Computed values

Crystal & Symmetry & Case & Method & Remark & Enthalpy with the P3221 phase taken as zero [meV per atom] \\
\hline
elemental selenium & C2/m, monoclinic & under 1 GPa pressure & PET-OMAD-S (machine-learned potential) & doubtful: it includes the strain energy of another functional's geometry & 80.02 \\